{"compound": "TiPd6Au", "space_group": "P4/mmm", "method": "r2SCAN", "interband ε2 (3 eV)": 15, "interband ε2 (5 eV)": 5.4}
{"compound": "LuUF6", "space_group": "Fm-3m", "method": "r2SCAN+U", "site moments (U) [μB]": 2.50}
{"compound": "Cu2InAlSe3S", "space_group": "P1", "method": "r2SCAN", "elastic constant (C44) [GPa]": 38.6, "elastic constant (C55) [GPa]": 39.3, "elastic constant (C66) [GPa]": 37.9, "elastic constant (C14) [GPa]": 0.2, "elastic constant (C15) [GPa]": -0.5, "elastic constant (C16) [GPa]": -0.3}
{"compound": "Sc12Cu6Ag", "space_group": "Im-3", "method": "r2SCAN", "nearest neighbours (Cu–Cu) [Å]": 2.38, "nearest neighbours (Sc–Cu) [Å]": 2.53, "nearest neighbours (Sc–Ag) [Å]": 3.13}
{"compound": "CaLa2NiPt8", "space_group": "R-3m", "method": "r2SCAN", "volume [Å³/atom]": 18.7}
{"compound": "ZrRhCuSn", "space_group": "F-43m", "method": "r2SCAN", "absorption of a small sphere in water (400 to 700 nm) [μm²/μm³]": 11, "absorption of a small sphere in water (700 to 1350 nm) [μm²/μm³]": 2.5}
{"compound": "SrPdAgSb2", "space_group": "P4/nmm", "method": "r2SCAN", "electrons per atom (filled shells, Pd 4d)": 9.4, "band centre from the Fermi level (filled shells, Pd 4d) [eV]": -3.55, "electrons per atom (filled shells, Ag 4d)": 9.9, "band centre from the Fermi level (filled shells, Ag 4d) [eV]": -4.90, "electrons per atom (filled shells, Sb 5s)": 1.7, "band centre from the Fermi level (filled shells, Sb 5s) [eV]": -9.52}
{"compound": "RbThS2F", "space_group": "P21/m", "method": "r2SCAN+rVV10 shifted to the HSE06 gap", "refractive index at 589 nm (along a)": 1.92, "refractive index at 589 nm (perpendicular to the ab plane)": 2.07, "refractive index at 589 nm (along b)": 2.22}
{"compound": "C4H6N4O4", "space_group": "P-1", "method": "r2SCAN+rVV10", "mean Bader charge (C) [e]": 0.93, "mean Bader charge (H) [e]": 0.40, "mean Bader charge (O) [e]": -0.74, "mean Bader charge (N) [e]": -0.78}
{"compound": "SrCaInSn", "space_group": "F-43m", "method": "r2SCAN", "permittivity at 633 nm (ε1)": -8.3, "permittivity at 633 nm (ε2)": 9.5}
{"compound": "IrS2 (iridium(IV) sulfide)", "space_group": "C2/m", "method": "r2SCAN", "electrons per atom (filled shells, Ir 5d)": 7.5, "band centre from the Fermi level (filled shells, Ir 5d) [eV]": -3.83, "electrons per atom (filled shells, S 3p)": 4.3, "band centre from the Fermi level (filled shells, S 3p) [eV]": -4.86}
{"compound": "NbAu8", "space_group": "I4/mmm", "method": "r2SCAN", "mean Bader basin volume (Nb) [Å³]": 14.1, "mean Bader basin volume (Au) [Å³]": 18.2}